{"formula": "MoWRu4Co2", "sg": "P-6m2", "case": "1 + 1 superlattice", "xc": "LDA", "total magnetic moment per atom [Bohr magnetons per atom]": 0.25}
{"formula": "CsSnClI2", "sg": "P4/mmm", "xc": "r2SCAN", "harmonic average of the effective mass of holes over crystal directions [mₑ]": 0.053}
{"formula": "tetragonal Pb2GeSn", "sg": "P-4m2, No. 115", "xc": "PBEsol", "ΔE_f [eV/atom]": 0.25}
{"formula": "CoO2", "case": "ultrathin sheet, bilayer, one layer rotated by 180°, O directly above O", "xc": "PBE+D3(BJ)", "a [angstrom]": 2.806, "average nearest-neighbour interatomic distance [angstrom]": 1.871, "thickness t measured between outermost atomic centres [angstrom]": 6.621, "center-to-center interlayer distance [angstrom]": 4.745}